{"formula": "chalcopyrite AgAlSe₂", "case": "P(Al) center, 1 in 8", "xc": "PET-OMat-S (machine-learned potential)", "substitution energy [eV]": 3.30}
{"formula": "AlBNP", "sg": "No. 160", "case": "Cd(Al) center, 1 in 13", "xc": "r²SCAN+rVV10", "substitution energy [eV]": 3.15}
{"formula": "Zr₅Pb₃O", "sg": "No. 193", "case": "N(O) center, 1 in 4", "xc": "PBEsol", "substitution energy [eV]": 1.35}
{"formula": "Sc₅Co₂Au", "sg": "No. 69", "case": "Ni(Au) center, 1 in 4", "xc": "PET-OMat-S (machine-learned potential)", "substitution energy [eV]": 1.03}